rhombohedral MgAlInSiO6 (space group R3, #146) was studied in r²SCAN+rVV10, where its CBM effective mass equals 0.38 mₑ.
Within rVV10, C2H9N4Te4P (space group Cc) (at 2.5 GPa) is found to have a CBM effective mass of 0.77 mₑ.